Computed values

low-cristobalite SiO2(101) carrying 4.9 single (Q³) SiOH groups per 100 Å², reaction La-O-H* + SiH3(NiPr2) → La-O-SiH3* + HNiPr2 (next cycle's ligand exchange; following O-H* + LaCp3 → O-La(C5H5)2* + CpH and then O-La(C5H5)2* + H2O → O-La(C5H5)(OH)* + CpH and then O-La(C5H5)(OH)* + H2O → O-La(OH)2* + CpH; the grafted La is bonded to two O and two OH of the surface), calculated in a cell of 1.63 square nanometers
functional: r2SCAN+rVV10
remark: the reference surface relaxed to a lower form; the starting fragment isn't quite the equation's
calculated gap of the thin slab with its surface states (before the step): 5.78 eV
calculated gap of the thin slab with its surface states (after the step, with any gaseous product gone): 5.78 eV